Computed values

| crystal | symmetry | functional | remark | formation energy referenced to the C2/m phases of YO2 and LuO2 [meV/atom] |
|---|---|---|---|---|
| YLu3O8 | Cm | r2SCAN+D3(BJ)-ATM | doubtful: it includes the strain energy of another functional's geometry | 2.795 |
| Y3LuO8 | Cm | AM05 | doubtful: it includes the strain energy of another functional's geometry | 1.434 |